Calculated properties

PBE0-D3(BJ)/SMD//B3LYP-D4 with no outer waters and a literature proton hydration energy run on reduction half-reaction of [Cu(C9H6NO)(H2O)4]⁺ in aqueous solution, [Cu(C9H6NO)(H2O)4]⁺ + e⁻ → [Cu(C9H6NO)(H2O)] + 3 H2O, ligand, in any protonation state: 8-hydroxyquinolinate (remark: the same calculation in ωB97M-V/SMD missed its lab check; the method's mean absolute error on like measurements is 0.38 V) finished: E° vs SHE = 0.07 V
r²SCAN+rVV10 run on alpha-cristobalite SiO2 (101) surface, single silanol coverage 4.9 /nm², reaction O-TaCl4* + AlHMe2 → O-TaHCl3* + AlMe2Cl (ligand swap with a co-reactant; following O-H* + TaCl5 → O-TaCl4* + HCl; the grafted Ta is bonded to one O and one OH of the surface), 1.63 nm² surface cell (remark: that state lies past the path's highest saddle) finished: ΔZPE_ads before reaction = 0.10 eV
collision-limit rate theory on ωB97M-V//ωB97X-D3(BJ) run on exchange reaction HfH2F2(g) + BH3(g) → HfH3F(g) + BH2F(g) (remark: not checked against measurements; no saddle was found, and the real rate may be far lower; the pair may be trapped as a complex) finished: upper limit to log10 of the reaction efficiency k/k_coll at 100 °C (high-pressure limit) = -12.6, upper limit to log10 of the reaction efficiency k/k_coll at 200 °C (high-pressure limit) = -9.9, upper limit to log10 of the reaction efficiency k/k_coll at 300 °C (high-pressure limit) = -8.1, upper limit to log10 of the reaction efficiency k/k_coll at 400 °C (high-pressure limit) = -6.9
PBEsol on HSE06 geometries run on monoclinic hafnium(IV) oxide in P21/c, #14, Si(Hf)–Sn(Hf), charge +1, spin 1/2, about C1 symmetry, nucleus: Hf with 7 O at 2.04 to 2.21 Å, 2.18 Å from the atom with the most spin (remark: the isotropic part lacks core polarization) finished: A_iso(¹⁷⁷Hf) = -14.5 MHz, ¹⁷⁷Hf dipolar HFC A_dip (A∥ = A_iso + 2A_dip) = -0.71 MHz
G0W0@ωB97X-D3(BJ)//ωB97X-D3(BJ) run on gaseous SiH2(C2H4), name: (ethylene)dihydridosilicon (remark: not checked against measurements) finished: binding energy of occupied level 9, counted from the highest, with levels of like energy grouped = 24.4 eV
HSE06 on r²SCAN+rVV10 geometries run on Ti-doped t-HfO2 (P42/nmc, 12.5% Ti on cation sites), -2% biaxial strain relative to the polar phase's (001) plane, lowest-energy orientation for this phase, one Hf28Ti4O64 SQS cell (remark: not checked against measurements; the tetragonal cell is distorted, and is tetragonal only on average) finished: theoretical E_gap (counting any defect levels) = 5.0 eV
r²SCAN+rVV10 run on α-AlF3(01-12) with a single AlF3 ad-unit, ligand transfer F* + HI → I* + HF, which hands I to the added Al atom (originally bonded to 5 F), 1.92 nm² surface cell (remark: not checked against measurements) finished: adsorption energy E_ads prior to reaction, with negative values for exothermic adsorption = -0.84 eV, reaction energy ΔE = E(separated products) − E(separated reactants) = 0.50 eV, reaction energy with products still adsorbed, relative to the separated reactants = -0.04 eV, E_des of the gaseous product = 0.54 eV
harmonic transition-state theory on r²SCAN+rVV10//rev-vdW-DF2 run on RhCl(PF3)2* → Rh(PF3)2* + Cl* on Rh(211) precovered with 7.3 CO/nm², surface cell area 1.78 nm² (remark: the same calculation in rev-vdW-DF2 missed its lab check on clean surfaces' barriers; the slab's lower magnetic state isn't used; may be too fast, as any rise to the separated fragments isn't counted) finished: log10 of the probability of reaction per impinging gas molecule at 300 °C, provided the layer does not block it = 0.0
ωB97M-V/SMD//B3LYP-D4 with no outer waters run on [Ge(C2H3NO2)(OH)4]²⁻(aq), octahedral, singlet, ligand bound by 1 O on N and 1 carbonyl O; ligand, in any protonation state: acetohydroxamate finished: orbital energy of the HOMO = -7.876 eV, LUMO energy (may be a diffuse state) = 0.915 eV, continuum solvation energy = -898.8 kJ/mol, molecular dipole moment referenced to the center of mass = 6.68 D
ωB97X-D3(BJ) run on gaseous In(OH)3 finished: dipole moment μ = 0.01 D
r2SCAN run on a-InZnO (In:Zn = 1:5), 11 O atoms (those within 4 Å of the defect) at an O vacancy holding one H (charge -1; as H on metal; the missing O was bonded to 2 In and 2 Zn; nearest metals Zn at 1.8 Å, Zn at 2.0 Å, In at 2.3 Å, In at 2.7 Å and Zn at 3.4 Å) (remark: not checked against measurements; a learned potential made the glass; it may ionize in a larger cell; metals trap two of the electrons, and in HSE06 such forms are almost never as stable as charge +1; without the cell's charged background, about 0.2 eV higher per unit of positive charge) finished: average initial-state O 1s core-level binding energy shift relative to the same atoms in the defect-free structure = 0.00 eV
r²SCAN on r²SCAN+rVV10 geometries run on amorphous hydrogenated silicon-rich nitride (SiN:H) with 13 atomic percent hydrogen (simulation cell Si52N56H16), reaction Si-Si + NH3 → Si-NH2 + H-Si of one molecule with one Si-Si bond, one 2.37 Å bond picked to give a low product, attacked Si with 3 N + 1 Si and leaving Si with 3 N + 1 Si at 98°/98°/117° to the bond (remark: barely checked against measurements; the glass is a bond-switching model; other bonds change too; probably about 0.2 eV too low, to judge by coupled cluster on molecules) finished: E_TS (vs. free gas + empty glass) = 3.34 eV
HSE06 on r²SCAN geometries run on aluminium arsenide in F-43m, #216, recoil event initiated on the aluminum sublattice, primary knock-on atom with 4 bonds to As, initial kinetic energy 9.95 eV, directed along [0.34 0.92 -1], 49° from head-on with a bonded neighbor, aimed 1.0 Å wide of the Al atom 3.9 Å ahead, one 144-atom simulation at 0 K (remark: not checked against measurements) finished: highest potential energy of any trajectory frame, referenced to the ideal crystal = 8.59 eV
rev-vdW-DF2 run on the reaction CH3OH* → CH3O* + H* on Ru(10-15) precovered with 5.9 C2H5 per nm², 1.35 nm² cell (remark: the layer has a lower arrangement that the search missed; the search may have missed a lower arrangement of the layer) finished: d_TS(O-H), breaking bond = 1.42 Å, abs(ν_imag) at the TS, rigid slab = 1074 cm-1, Q_ads^TS (Bader, net) = -0.38 e, ZPE correction to the forward barrier = -0.22 eV
r2SCAN run on cubic yttrium sesquioxide in Ia-3, #206, Hf(Y)–H(i), charge -1, C1 symmetry, local vibrational mode: the highest of 3 finished: KE(defect H)/KE(mode) = 0.98, tilt of the defect H atom's oscillation direction away from ⟨110⟩ = 8 deg
r2SCAN run on V_O with added H near the a-HfO2/a-SiO2 interface (model 2), d_int = 1.0 Å (in a-HfO2, from interface #1) (remark: one site in one model; not checked against measurements) finished: energy required to remove the H atom to a free neutral atom at fixed defect charge +1 = 3.84 eV, E_b(H) at E_F = E_C of a-HfO2 (vs. free H atom, E_b > 0 means bound) = 2.51 eV
ωB97M-V/SMD//B3LYP-D4 run on Si-N bond breaking in silicon nitride (modeled by the cluster Si(OH)F2-NHSiH3) by an aqueous F⁻/NH4⁺ etchant, associative mechanism, 3 additional explicit waters, preformed etchant complex at 1 mol/L (remark: this method missed its lab check) finished: G_rel of the reactant complex (RC) at 25 °C, with the infinitely separated reactants set to zero = 15.1 kJ/mol, ΔG_TS1 relative to the sum of the isolated reactants (Si–F bond making, T = 25 °C) = 19.2 kJ/mol, free energy of intermediate 1 (adduct) at 25 °C with respect to the separated reactants = -15.1 kJ/mol, TS2 free energy vs. free reactants (2 H transfers, 25 °C) = 33.5 kJ/mol, ΔG of the second intermediate vs. separated reactants (adduct, 25 °C) = 10.9 kJ/mol, ΔG(separated reactants → adduct IM3) at 25 °C = 16.6 kJ/mol
B2GP-PLYP-D3(BJ)//ωB97X-D3(BJ) run on gas-phase ion-pair formation e⁻ + Cu(nacnac)(SMe2) → Cu(SMe2)⁻ (as loosely held pieces) + nacnac⁺ (rearranged) + e⁻, nacnac: N,N'-dimethyl-2,4-pentanediiminato (remark: not checked against measurements; a ground state's spin is unsure) finished: thermodynamic threshold energy at 0 K = 7.81 eV
harmonic transition-state theory on optB88-vdW//rev-vdW-DF2 run on Co(CO)2(NO)(a) → Co(CO)(NO)(a) + CO(a), CoSi2(110), Co/Si termination (remark: the same calculation in rev-vdW-DF2 missed its lab check on barriers; the saddle has no imaginary mode on a rigid slab) finished: log₁₀ of the forward rate constant k_f (s⁻¹) at 200 °C = 12.2, log₁₀ of the forward rate constant k_f (s⁻¹) at 300 °C = 12.2, log₁₀ of the forward rate constant k_f (s⁻¹) at 400 °C = 12.3, base-10 logarithm of the per-site reverse rate constant in s⁻¹ at 300 °C and unit coverages = 8.1
r2SCAN run on PtAl2 in Fm-3m, fluorite-type structure, in uniaxial strain normal to (100), lateral lattice held (remark: past the first instability in r2SCAN) finished: strain energy at 27% tensile strain = 488.1 meV atom⁻¹, strain energy at 30% tensile strain = 579.3 meV atom⁻¹, strain energy at 33% tensile strain = 674.4 meV atom⁻¹, strain energy at 36% tensile strain = 772.7 meV atom⁻¹, strain energy at 39% tensile strain = 873.3 meV atom⁻¹, strain energy at 42% tensile strain = 975.2 meV atom⁻¹
RPBE run on Mn substituting for Si at the (131) twin boundary in C54 TiSi2, one solute atom per 0.73 nm², with a the shortest axis and c the longest (remark: not checked against measurements) finished: segregation energy at the most stable site, relative to a substitutional site in bulk TiSi2 (negative = favorable segregation) = -0.75 eV
r2SCAN run on a-InGaO (In:Ga = 2:1), O atom (bonded to 2 In and 2 Ga; 3.75 Å from the defect) at interstitial H (charge +1; as a hydroxyl; nearest metals In at 2.5 Å, In at 2.7 Å, Ga at 2.7 Å, In at 2.7 Å and In at 2.9 Å) (remark: such values missed their lab check; a learned potential made the glass) finished: ¹⁷O quadrupolar coupling constant C_Q = 1.48 MHz, EFG asymmetry parameter η = 0.33
r2SCAN run on amorphous indium gallium zinc oxide with an atomic ratio of In:Ga:Zn = 3:1:1, Ga atom (bonded to 4 O and 1 H; to 4 O without the defect; 2.04 Å from the defect) at an O vacancy with one H 2.8 Å away (charge -1; as H on metal; the missing O was bonded to 3 In; the metals nearest to the vacant site are In at 1.6 Å, In at 1.8 Å, In at 2.3 Å, In at 3.2 Å and Ga at 3.6 Å) (remark: such values missed their lab check; a learned potential made the glass; it may ionize in a larger cell; metals trap two of the electrons, and in HSE06 such forms are almost never as stable as charge +1) finished: C_Q (e²qQ/h) of ⁷¹Ga = 16.5 MHz, EFG asymmetry parameter η = 0.65
r²SCAN+rVV10 run on bare Mo(110) surface, C atom (bonded to 3 H and Zn) of intact adsorbed ZnMe2, at a coverage of 0.89/nm² (remark: at best metastable, as a reacted form is lower) finished: shortest C-H bond distance = 1.09 Å, maximum bond distance r_max(C–H) = 1.10 Å, d_C-Zn = 1.98 Å, vertical distance above the highest heavy atom of the adsorbate-free surface = 2.8 Å